Crystal	Space group	Theory	Result
Na2Ni3S4	P1	HSE06	calculated minimum direct band gap 1.61 eV
SrCaSn	Pnma	HSE06	calculated E_gap 0.66 eV